We ran harmonic transition-state theory on optB88-vdW//rev-vdW-DF2 on the surface reaction CH2C(C)CH_ads → CH2CC_ads + CH_ads over Ru(10-11) (remark: the same calculation in rev-vdW-DF2 missed its lab check on barriers) and found that its base-10 logarithm of the forward reaction rate constant in s⁻¹ at 200 °C is 6.4, its base-10 logarithm of the forward reaction rate constant in s⁻¹ at 300 °C is 7.6, its base-10 logarithm of the forward reaction rate constant in s⁻¹ at 400 °C is 8.5 and its log10(k_rev/s⁻¹) at 300 °C, per site at unit coverages is -0.3.
We ran harmonic transition-state theory on rev-vdW-DF2 on the reaction MoO(CH3)Cl* → Mo(CH3)Cl* + O* on Mo(110) (remark: this method missed its lab check on barriers) and found that its base-10 logarithm of the forward reaction rate constant in s⁻¹ at 200 °C is 10.2, its base-10 logarithm of the forward reaction rate constant in s⁻¹ at 300 °C is 10.8, its base-10 logarithm of the forward reaction rate constant in s⁻¹ at 400 °C is 11.2 and its log10(k_rev/s⁻¹) at 300 °C, per site at unit coverages is 4.2.
We ran harmonic transition-state theory on rev-vdW-DF2 on the RhHF5* + H* → RhF5* + H2* step on the (111) surface of Rh (remark: this method missed its lab check on barriers; only an estimate, as no saddle converged) and found that its log10 of the forward rate coefficient in s⁻¹ per surface site at 200 °C, for unit coverages of the reactants is 7.1, its log10 of the forward rate coefficient in s⁻¹ per surface site at 300 °C, for unit coverages of the reactants is 8.2, its log10 of the forward rate coefficient in s⁻¹ per surface site at 400 °C, for unit coverages of the reactants is 8.9 and its log10(k_rev/s⁻¹) at 300 °C, per site at unit coverages is 4.3.